Simulation summary

monoclinic PbSnAt4 (P2/m) | r2SCAN+rVV10 | hole density of states mass: 0.73 m_e | effective density of valence states at 300 K: 1.6e+19 per cm³ | distance to the next valence band: 0.70 eV
rhombohedral BaAgSb (R3m), Sb-121 Moessbauer spectrometry | r2SCAN+rVV10 | mean isomer shift against InSb: 1.22 mm/s
monoclinic CsRhP2S7 (C2) | r2SCAN+rVV10 | field gradient Vzz (P): 2.88 ×10²¹ V/m² | field gradient's asymmetry (P): 0.79
hexagonal YNiAl (P-62m) | DFT (r2SCAN) | mean interband ε2 from 800 to 2500 nm: 29